Computed values

According to HSE06, NaTlCuCl6 in C2, #5 has a maximum absolute site-projected moment within Cu spheres of 0.68 μB.

According to r²SCAN shifted to the HSE06 gap+SOC, LiSr2(CN2)I3 in Fd-3m, #227 has a photon energy at which the direct absorption coefficient reaches 10 μm⁻¹ of 5.63 eV, a 589 nm absorption coefficient due to k-conserving transitions of 0.00 per μm and a theoretical maximum power conversion efficiency of a 0.5 μm thick solar cell from direct absorption of 0.0 %.

At the r2SCAN level, FeIr4CuGa2 in P4/mmm, #123 shows a Fermi-level DOS including spin-orbit effects of 0.42 per eV per atom.

At the r2SCAN level, Pd8Cu2Sn in C2/m, #12 shows a real part of the relative permittivity at 633 nm of -9.2 and an optical dielectric constant (imaginary part, 633 nm) of 19.